Bi2SbAsSe3Te3 (Pm) / HSE06+D3(BJ) (remark: doubtful: it includes the strain energy of another functional's geometry) / alloy formation enthalpy from the Cm parent compounds Bi2Sb2Se3Te3 and Bi2As2Se3Te3 3.096 meV per atom